DFT results

Task: estimate the r2SCAN+rVV10 result for monoclinic (P21/c) ZrO2 with La on 6.25% of the cation sites and Ta on 6.25% of the cation sites (clamped to the polar phase's (001) plane at +2% biaxial strain, in its own lowest orientation, one quasi-random Zr28La2Ta2O64 cell).
Answer: mean Bader charge on O atoms -1.33 e

Task: estimate the r2SCAN+rVV10 result for N-doped monoclinic ZrO₂ (P21/c) with N on 3.12% of anion sites and charge-compensating vacancies on 1.56% of O sites (epitaxially constrained to the polar phase's -2% biaxially strained (111) plane, in its own most stable orientation, Zr₃₂O₆₁N₂ cell) (remark: the monoclinic phase is strongly distorted).
Answer: mean Bader charge on O atoms -1.34 e